Compound; Symmetry; System; Functional; Remark; Substitution energy [eV]
GeBi4STe6; P-3m1; point defect Se_Te (site 3 of 3), 1 of 18 replaced; vdW-DF-cx; doubtful: it includes the strain energy of another functional's geometry; -0.2
TlKSe3; Cmc21; point defect Sn_Tl, 1 of 8 replaced; rev-vdW-DF2; doubtful: it includes the strain energy of another functional's geometry; 0.3
Ra2Si; Fm-3m; point defect N_Si, 1 of 8 replaced; PBEsol; -; 1.3
Zn3HgCd4Se8; P3m1; point defect As_Se (site 4 of 8), 1 of 24 replaced; r2SCAN; -; 2.2
In2Ge2O7; Fd-3m; P substituting for In, 1 in 8; PBEsol; -; 2.0
wolframite-type ScNbO4; P2/c; Y substituting for Sc, 1 in 4; SOGGA11; -; -0.4
A15 Nb3Ge; Pm-3n; point defect Ni_Nb, 1 of 24 replaced; HSE06; -; 0.0
Ti6O7; C2/m; point defect N_O (site 3 of 4), 1 of 14 replaced; MACE-MPA-0 (machine-learned potential); -; 2.6
Ni2GeO4; Fd-3m; Br substituting for O, 1 in 16; WC; doubtful: it includes the strain energy of another functional's geometry; 3.8
InAl2B2As5; Cm; Pb substituting for Al (site 2 of 2), 1 in 6; SevenNet-0 (machine-learned potential); -; 2.0
Ca2Au3Zn4Sn; C222; Pd substituting for Au (8-fold site), 1 in 9; PET-OMat-S (machine-learned potential); -; -0.4
Co4Zr3Ge4; C2/m; point defect Zn_Co, 1 of 12 replaced; MACE-MPA-0 (machine-learned potential); -; 0.5
w-BN; P63mc; point defect Se_B, 1 of 24 replaced; r2SCAN; -; 15.0
SnY2Te4; P-1; point defect Pb_Sn, 1 of 5 replaced; MACE-MPA-0 (machine-learned potential); -; -0.3
IrTiSi; Pnma; point defect Au_Ir, 1 of 8 replaced; OFR2; doubtful: it includes the strain energy of another functional's geometry; 1.6
D011 Al3Ni; -; point defect Cd_Al (3-fold site), 1 of 24 replaced; PET-MAD-S 1.6 (machine-learned potential); -; 0.9
NbCs2SeCl5; I4mm; point defect Br_Se, 1 of 4 replaced; MS0; doubtful: it includes the strain energy of another functional's geometry; -0.8
Ga5In2Sb7; I-4m2; point defect Hg_Ga (site 2 of 3), 1 of 10 replaced; PBEsol; -; 0.7
hexagonal CrSi2; -; point defect S_Cr, 1 of 9 replaced; PBEsol; -; 4.4
Sr2Pt6BSb; R-3m; P substituting for B, 1 in 4; r2SCAN; -; 0.1
ordered Cs0.5K0.5O; C2/c; point defect Ba_K, 1 of 8 replaced; SCAN+rVV10; doubtful: it includes the strain energy of another functional's geometry; -0.3
Ag3Au2; I4/mmm; point defect Ni_Ag (next to 4 Ag and 8 Au), 1 of 15 replaced; PBEsol; -; 0.6
GaRh2YSi; P4/nmm; point defect Hf_Y, 1 of 8 replaced; HSE06; doubtful; 0.7
ZrNiZn3; P-1; Cd substituting for Zn (6-fold site), 1 in 18; HSE06; -; 0.4